Computed values

With r²SCAN, we obtain for Fe3Pb [P4mm] (remark: not the ground state) an E_f of 0.46 eV/atom. With HSE, we obtain for potassium hexachlorocadmate [R-3c] ((0001) in-plane biaxial strain of -3%) a calculated lowest direct bandgap of 5.568 eV, an elastic strain energy of 6.620 meV/atom and a mean biaxial stress (tension positive) of -1.145 GPa.